Computed values

B3LYP gives In2GaAlN4 (space group Fmm2, No. 42) (remark: doubtful: it includes the strain energy of another functional's geometry) a configurational energy (I-4 ordering taken as zero) of 34.62 meV per atom.